First-principles data

DFT (r2SCAN) gives RuIr2Ga4 in I4/mmm a shear modulus of 85.4 GPa, an E-modulus of 224 GPa, a Poisson's ratio σ of 0.31, a crystal density of 12 g cm⁻³, a K of 197 GPa and a universal anisotropy factor AU of 0.06.

DFT (r2SCAN) predicts that tetragonal Ag5Zn3 in P4/mmm, #123 has a shear modulus of 21.4 GPa, an E-modulus of 60.2 GPa, a Poisson's ratio σ of 0.40, a crystal density of 9.55 g cm⁻³, a K of 104 GPa and a universal anisotropy factor AU of 19.

r²SCAN+U gives orthorhombic Sr(VO)2(AsO4)2 in P212121, #19 a shear modulus of 48.2 GPa, an E-modulus of 122 GPa, a Poisson's ratio σ of 0.26, a crystal density of 4.23 g cm⁻³, a K of 86.4 GPa and a universal anisotropy factor AU of 0.41.

DFT (r2SCAN) gives Ge a shear modulus of 55.2 GPa, an E-modulus of 132 GPa, a Poisson's ratio σ of 0.19, a crystal density of 5.29 g cm⁻³, a K of 71.5 GPa and a universal anisotropy factor AU of 0.30. Measurements on Ge (Fd-3m) find a shear modulus of 54.5 GPa (isotropic aggregate from single-crystal data), a Young's modulus of 138 GPa, a Poisson's ratio of 0.27 (298 K), a density of 5.32 g/cm³ (fcc, 293 K) and a bulk modulus of 77.2 GPa (isothermal).

DFT (r2SCAN) predicts that CrPd6Te2 in I4mm has a shear modulus of 32.7 GPa, an E-modulus of 89.1 GPa, a Poisson's ratio σ of 0.36, a crystal density of 9.51 g cm⁻³, a K of 108 GPa and a universal anisotropy factor AU of 0.15.

DFT (r2SCAN) gives monoclinic ZnH2C4O4 in C2/c, #15 a shear modulus of 11.4 GPa, an E-modulus of 27.7 GPa, a Poisson's ratio σ of 0.21, a crystal density of 2.49 g cm⁻³, a K of 7.1 GPa and a universal anisotropy factor AU of 12.

r²SCAN+U predicts that orthorhombic Ca2MoO4 in Pbca, #61 has a shear modulus of 58.2 GPa, an E-modulus of 154 GPa, a Poisson's ratio σ of 0.32, a crystal density of 4.31 g cm⁻³, a K of 142 GPa and a universal anisotropy factor AU of 0.52.

DFT (r2SCAN) predicts that tetragonal Ba2MnPd3As4 in P-4m2, #115 has a shear modulus of 36.8 GPa, an E-modulus of 95.3 GPa, a Poisson's ratio σ of 0.29, a crystal density of 7.36 g cm⁻³, a K of 77.3 GPa and a universal anisotropy factor AU of 0.36.